Simulation summary

formula	space group	theory	remark	net spin moment [Bohr magnetons per atom]
CaPt2Zn4	P42/mnm	PBEsol	-	0.00
WIn₁₆Ga₁₅Sb₃₂	I4̄m2	r2SCAN+rVV10	the magnetic order is undecided	0.00
Nb4AlC3	P63/mmc	PBEsol	-	0.00
AgHg₂InS₄	Cm	r2SCAN+rVV10	-	0.00